Computed values

Calculations on an inhibitor layer of 1-octanethiol (bound by OctSH + OH* → C8H17S* + H2O) on amorphous HfO<sub>2</sub> with 6.7 OH/nm² (A = 1.19 nm², θ = 0.8 molecules nm⁻²) with r2SCAN+rVV10 (remark: one patch of a glass that a learned potential made) yield an average S-Hf distance in the surface bonds of 2.68 angstrom, a mean fragment charge (Bader) for the largest adsorbed piece of a molecule of -0.62 e and a shift in the slab cell's dipole moment on inhibitor coverage, relative to the uninhibited surface (positive end towards vacuum counted as positive) of -0.12 e Å.